First-principles data

β-Ga2O3, sulfur substitutional on oxygen (S_{O}), 3-fold Ga-coordinated O site, mean distance 1.91 Å, total magnetic moment 1 μB for q = +1 and 0 μB for q = 0 by HISS (remark: one charge is never the lowest (negative U); such barriers missed their lab check, and real ones can be far lower) => E_b,n (classical, CC diagram, q = +1 before capture) 1.51 eV, Marcus electron-capture barrier, q = +1 1.62 eV
diffusion of Sn along the Mo(110)–TiN(111) coincidence boundary, TiN being Ti-terminated, commensurate 14:13 interface supercell, rotated 0.8°, TiN strained 0.2%/-2.7% by r²SCAN (remark: this method missed its lab check; an idealized interface) => migration energy of the Sn–vacancy pair on Mo sites along [-111] 1.89 eV, migration energy of the Sn–vacancy pair on Mo sites along [1-12] 1.89 eV